In experiments on unstrained InPd2Mn (cubic, Fm-3m), the ordered moment is 4.3 μB (for Mn, 4.2 K). We ran LDA on InPd2Mn [#225] (+3% equibiaxial strain in (001)) and found that its density of states within about 0.2 eV of the Fermi level is 0.549 states/eV per atom, its mean Fermi velocity is 5.483 10⁵ m/s, its spin polarisation near the Fermi level is -32.47 %, its largest spin moment on one atom is 3.589 μB, its magnetocrystalline anisotropy (positive for an easy axis) is 0.085 meV/atom and its magnetocrystalline anisotropy per volume (positive for an easy axis) is 0.904 MJ/m³. When Fe7Ni2 [P-3m1] is calculated with LDA, the net magnetic moment is 2.06 μB per atom. Experiment gives unstrained SnS (orthorhombic, Pnma) a hole mass of 0.95 m_e (density-of-states). When TlI-type stannous sulfide (+2% equibiaxial strain in (010), other strain components zero) is calculated with LMBJ, the hole mass (harmonic mean over directions) is 0.192 m_e. When Zr6SiP2 [#189] is calculated with GGA-PBEsol, the density of states within about 0.2 eV of the Fermi level is 0.335 states/eV per atom.